Ni2AgIn2, (11-20) film, about 9 Å thick, with Au for the outermost Ag
functional: HSE06
calculated band gap: 0.00 eV

CaHfIrGa (space group F-43m)
functional: HSE06
Poisson's ratio (Hill average): 0.304
longitudinal speed of sound in a polycrystal: 4.360 km/s
transverse speed of sound in a polycrystal: 2.313 km/s
elastic Debye temperature: 295.4 K

Hf2Ta2NbC5(001) surface (space group I4/mmm, #139), thickness t = 11.2 Å
functional: GGA-PBEsol
density of states within about 0.2 eV of the Fermi level: 0.338 states/eV per atom

RuIr2Si2(0001) surface (space group P-3m1, #164), thickness t = 10.2 Å
functional: HSE06
calculated band gap: 0.00 eV

Zr4AlAs(101) surface (space group P4/mcc, #124), thickness t = 8.4 Å
functional: HISS
remark: doubtful: it includes the strain energy of another functional's geometry
surface energy: 1.96 J/m2

PtBr3 (platinum tribromide) (space group C2/c, #15)
functional: r²SCAN
mean distance from Br to its 2 nearest neighbours: 2.569 Å

MgFeCr4O8 (space group Imm2, #44), neutral Vac_{O} center (site 2 of 4), 28-site supercell, all Δμ = 0 relative to the elemental phases
functional: HSE06
remark: doubtful: it includes the strain energy of another functional's geometry
formation energy: 5.12 eV

trigonal lithium hexafluorozirconate(10-11) surface, thickness t = 6.3 Å
functional: HSE06
ionization energy: 11.50 eV

β-iron disilicide, Cr_{Fe} center (site 2 of 2), 1/8 substitution
functional: r2SCAN+rVV10
calculated widest gap near the Fermi level: 0.676 eV
calculated gap between filled and empty levels: 0.218 eV
experimental value: undoped FeSi2 (Cmce): band gap = 0.88 eV (thermal gap extrapolated to 0 K, intrinsic resistivity)

TiVMoPt (space group F-43m), (110) surface, 4.3 Å film
functional: r²SCAN
calculated band gap: 0.00 eV

KMgSbBr6 (space group P312)
functional: GGA-PBEsol
bulk modulus: 13 GPa

ordered Sn0.1875Ge0.8125 (space group Cm, #8), neutral Vac_{Ge} center (site 4 of 13), 48-site supercell
functional: r²SCAN
mean outward shift of the defect site's first shell of neighbours: -0.532 Å
largest shift of a host atom: 2.090 Å

ordered Hf2.5Zr0.5Co2 (space group P4/mmm, #123)
functional: GGA-PBEsol
lowest optical phonon at the zone centre (negative if imaginary): 37.88 cm⁻¹

PbCdSn2Te4 (space group P2/m, #10), Ga_{Pb} center, 1/4 substitution
functional: BLYP
remark: doubtful: it includes the strain energy of another functional's geometry
substitution energy: 0.68 eV

Pd8GaGe2 (space group Immm), (001) surface, 17.4 Å film
functional: GGA-PBEsol
density of states within about 0.2 eV of the Fermi level: 0.379 states/eV per atom

GeC (germanium carbide) (space group P2/m, #10), isolated sheet, layer count 3
functional: HISS
ionization energy: 5.00 eV

BaVS3 (barium vanadium sulfide) (space group C2221, #20), (110) slab, thickness t = 5.7 Å
functional: HSE06
remark: doubtful: it includes the strain energy of another functional's geometry
surface energy: 0.20 J/m2

NiCo2Ge2 (space group P-6m2, #187)
functional: HSE06
remark: not the ground state; doubtful: it includes the strain energy of another functional's geometry
formation energy: -0.15 eV/atom

FeSi (space group Pm-3m), As substituting for Fe, 1 in 16
functional: GGA-PBEsol
density of states within about 0.4 eV of the Fermi level: 0.614 states/eV per atom

ZrIrCo4 (space group F-43m, #216)
functional: optB88-vdW
density of states within about 0.4 eV of the Fermi level: 1.335 states/eV per atom
spin polarisation near the Fermi level: -55.69 %
largest spin moment on one atom: 1.406 μB

TiAuZn2(110) surface (space group F-43m, #216), thickness t = 11.0 Å
functional: r²SCAN
work function: 4.50 eV

InGaTe2, Ni substituting for In in a sheet, 1 in 9
functional: HSE06
remark: doubtful
calculated widest gap near the Fermi level: 0.462 eV
calculated gap between filled and empty levels: 0.462 eV
net spin moment of the cell: 3 μB

Ir2AuSi2 (space group I4/mmm, #139), As_{Si} center, 1/18 substitution
functional: GGA-PBEsol
density of states within about 0.4 eV of the Fermi level: 0.199 states/eV per atom

Y2Ir4GaGe3 (space group P-4m2, #115), neutral Ga_{Ir} center (site 2 of 3), 30-site supercell
functional: HISS
density of states within about 0.4 eV of the Fermi level: 0.390 states/eV per atom